DFT results

silicon (100) surface, 2×1 dimer reconstruction, with one hydrogen atom on each dimer atom, reaction Si-H* + Si(nPr)(OMe)3 → Si-OMe* + SiH(nPr)(OMe)2 (Si(nPr)(OMe)3 = trimethoxy(propyl)silane), simulation cell cross-section 1.18 nm² by HSE06-D3(BJ)//r2SCAN+rVV10 (remark: r2SCAN+rVV10 missed its lab check on barriers) => ΔE‡ (from the adsorbed state) 1.28 eV, E_TS relative to the separated reactants 0.65 eV